DFT results

Compound  Case  Theory  Remark  A_iso(¹⁹⁷Au) [MHz]  ¹⁹⁷Au anisotropic hyperfine coupling b (A∥ = a + 2b) [MHz]
Si  gold–chromium complex (Au_Si–Crᵢ), charge 0, spin 3/2, about C3v symmetry, nucleus: Au with 4 Si at 2.32 to 2.50 Å and 1 Cr at 2.61 Å, part of the defect, 2.61 Å from the atom with the most spin  HSE06  transition-metal guests' couplings missed their lab check; may be spin-contaminated; sensitive to the k-mesh; the orbital term is left out, and may be large  20.7  3.72